First-principles data

Compound, System, Method, Remark, Result
"HF/hydroxylated β-Ga2O3(010) (HF coverage 5.8 nm⁻², initial terminal OH 5.8 nm⁻², initial bridging OH 5.8 nm⁻²)", 1.37 nm² cell, r2SCAN+rVV10, the starting surface has a lower form, "⟨q_Bader⟩, added H, CN_O = 1 0.66 e; average H–O bond length of added H bonded to 1 O 1.038 Å"
α-quartz SiO2 (0001) carrying 9.7 F/nm² and an adsorbed HF coverage of 4.2 per nm², 1.44 nm² cell, r2SCAN+rVV10, "a rebuilt layer, which a real surface needn't reach", "⟨q_Bader⟩, added H, CN_O = 1 0.65 e; average H–O bond length of added H bonded to 1 O 0.976 Å"
"hydroxylated tetragonal SrTiO3(001) (SrO termination, reconstructed) with Sr-Sr bridging OH and lattice OH, after adsorbing 6.6 HF per nm²", 1.21 nm² cell, r2SCAN+rVV10, "a rebuilt layer, which a real surface needn't reach", "⟨q_Bader⟩, added F, CN_Sr = 2 -0.83 e; average F–Sr bond length of added F bonded to 2 Sr 2.495 Å"
initially clean Cu2O(111) with 2.4 adsorbed HCl molecules per nm², 1.24 nm² cell, r2SCAN+rVV10, "a rebuilt layer, which a real surface needn't reach", "⟨q_Bader⟩, added H, CN_O = 1 0.62 e; average H–O bond length of added H bonded to 1 O 0.967 Å"
initially clean a-Al2O3 with substitutional S_O at an areal density of 2.7 nm⁻², 1.11 nm² cell, r2SCAN+rVV10, "a rebuilt layer, which a real surface needn't reach; one patch of a glass that a learned potential made", "⟨q_Bader⟩, added S, CN_Al = 2 -1.55 e; average S–Al bond length of added S bonded to 2 Al 2.197 Å"
HCl-loaded (8.1 per nm²) GaN(10-10) with one NH2 bound to each top Ga and one H bound to each top N, 0.99 nm² cell, r2SCAN+rVV10, -, "⟨q_Bader⟩, added H, CN_N = 1 0.46 e; average H–N bond length of added H bonded to 1 N 1.032 Å"
"MgO(111) (hydroxylated, initial bridging OH: 13.1 nm⁻², OH replaced by Br: 1.1 nm⁻²)", 0.92 nm² cell, r2SCAN+rVV10, -, "⟨q_Bader⟩, added Br, CN_Mg = 3 -0.85 e; average Br–Mg bond length of added Br bonded to 3 Mg 2.941 Å"
initially clean ZrN(100) after adsorption of 14.3 S atoms per nm², 0.84 nm² cell, r2SCAN+rVV10, "a rebuilt layer, which a real surface needn't reach; its electronic state is in doubt; the slab may be too thin", average Bader partial charge on added S with 4-fold Zr coordination and at least one bonded Zr more than 0.6 Å above it -1.25 e; average S-Zr bond length for added S bonded to 4 Zr (at least one of them more than 0.6 Å above the S) 2.712 Å
"F-covered Ag(111) at a coverage of 1.2 F atoms/nm², starting from the clean surface", 0.86 nm² cell, r2SCAN+rVV10, -, "Bader charge averaged over added fluorine atoms that occupy fcc hollow sites and bind 3 Ag each -0.72 e; avg. F-Ag bond length (fcc hollow, added F bonded to 3 Ag) 2.294 Å"
"initially bare diamond(100), with symmetric dimers (2×1), after adsorbing 7.9 HF per nm²", 1.01 nm² cell, r2SCAN+rVV10, r2SCAN+rVV10's magnetism here may be an artefact, "⟨q_Bader⟩, added F, CN_C = 1 -0.68 e; average F–C bond length of added F bonded to 1 C 1.383 Å"
"a rearranged form of amorphous Ta2O5 with OH, after adsorbing 4.7 HCl per nm²", 1.27 nm² cell, r2SCAN+rVV10, "a rebuilt layer, which a real surface needn't reach; one patch of a glass that a learned potential made; the starting surface has a lower form", "⟨q_Bader⟩, added H, CN_O = 1 0.64 e; average H–O bond length of added H bonded to 1 O 0.988 Å"